Calculated properties

r2SCAN gives Mg3Ir2Al7 in C2/c a resistivity × MFP, worst axis of 33.6 ×10⁻¹⁶ Ω m².

r2SCAN predicts that LaBN2 in P-1 has a compression modulus of 128 GPa.

r2SCAN+rVV10 gives AcPtI in P-3m1 a C11 of 61.9 GPa, a C12 of 37.8 GPa, a C13 of 15.5 GPa, a C33 of 31.7 GPa, a C44 of 9.5 GPa and a C14 of 4.8 GPa.

r2SCAN+rVV10 gives C5H9N9O2S in P-1 a m*h,a of 2.0 m₀ and a hole effective mass at 7° from the c axis of 15 m₀.

r2SCAN gives antiperovskite Mn3PdN in Pm-3m (remark: metallic, and in good metals electrons carry most of the heat) a PBEsol Wiedemann-Franz electronic thermal conductivity κel at 300 K of 10 W/mK, a B/G ratio of 1.78, a speed of longitudinal sound waves of 5.62 km s⁻¹, a transverse speed of sound of 3.19 km s⁻¹, an average elastic wave velocity vm of 3.55 km s⁻¹, a Debye temperature θD of 454 K and a theoretical minimum κL of 1.2 W/mK.

r2SCAN + spin-orbit coupling gives Ba3Al2Se6 in C2/c a valence-band spin-splitting energy of 0.00 meV, a valence-band linear Rashba/Dresselhaus spin-splitting coefficient of 0.00 eV Å, a conduction band spin-splitting energy of 0.00 meV and a conduction-band spin-splitting coefficient α of 0.00 eV Å.

r2SCAN gives Sc5PdCu4 in P4/mmm a density of states at the Fermi level of 0.62 per eV per atom.

r2SCAN predicts that Cs3PdF6 in P4/mnc has a calculated minimum vertical gap between the valence and conduction bands of 1.21 eV.